First-principles data

formula  symmetry  system  functional  remark  result
In3AlAs4  P-43m  As on Al's site  r²SCAN+rVV10 with HSE06 band edges  -  unpaired electrons (charge +2) 0.00; unpaired electrons (charge +1) 1; unpaired electrons (charge 0) 0.00
ordered Mg0.5Zn0.5S  P-4m2  Li_Mg defect  r²SCAN with HSE06 band edges  -  unpaired electrons (charge +1) 0.00; unpaired electrons (charge 0) 1; unpaired electrons (charge -1) 0.00
Na8Ga2O7  P21/c  Na vacancy, site 4e at 0.16 0.5 0.48  r²SCAN with HSE06 band edges  further charges may be stable  unpaired electrons (charge 0) 1; unpaired electrons (charge -1) 0.00
BCuO2  I-42d  H_i defect  r²SCAN with HSE06 band edges  -  unpaired electrons (charge +1) 0.00; unpaired electrons (charge 0) 1; unpaired electrons (charge -1) 0.00
ordered Mg0.75Zn0.25Se  P-43m  v_Mg defect  r²SCAN+rVV10 with HSE06 band edges  further charges may be stable  unpaired electrons (charge +2) 0.00; unpaired electrons (charge -1) 1; unpaired electrons (charge -2) 0.00
ordered GeSe0.875S0.125  P-1  N_Se defect, 2i Wyckoff site with reduced coordinates (0.39, 0.41, 0.65)  r²SCAN+rVV10 with HSE06 band edges  further charges may be stable  unpaired electrons (charge 0) 1; unpaired electrons (charge -1) 0.00
Ga2O7Si2  P2_1/c  Sn_Ga defect  r²SCAN with HSE06 band edges  -  unpaired electrons (charge +1) 0.00; unpaired electrons (charge 0) 1; unpaired electrons (charge -1) 0.00
HfZr3O8  P1  Mn on Hf's site  r²SCAN with HSE06 band edges  -  unpaired electrons (charge +3) 0.00; unpaired electrons (charge +2) 1; unpaired electrons (charge +1) 2; unpaired electrons (charge 0) 3; unpaired electrons (charge -1) 4; unpaired electrons (charge -2) 5
H6Na2Pt  Fm-3m  Li_i defect  r²SCAN with HSE06 band edges  -  unpaired electrons (charge +1) 0.00; unpaired electrons (charge 0) 1
OTeZr  P4/nmm  Zr_i defect  r²SCAN+rVV10 with HSE06 band edges  further charges may be stable  unpaired electrons (charge +3) 1; unpaired electrons (charge +2) 0.00
Ba2GaNbO6  Fm-3m  v_O defect  r²SCAN with HSE06 band edges  -  unpaired electrons (charge +2) 0.00; unpaired electrons (charge +1) 1; unpaired electrons (charge 0) 0.00; unpaired electrons (charge -1) 1; unpaired electrons (charge -2) 2
Ba2N3V  Cmce  Ni_V defect  r²SCAN with HSE06 band edges  -  unpaired electrons (charge +2) 1; unpaired electrons (charge +1) 0.00; unpaired electrons (charge 0) 1; unpaired electrons (charge -2) 3; unpaired electrons (charge -3) 2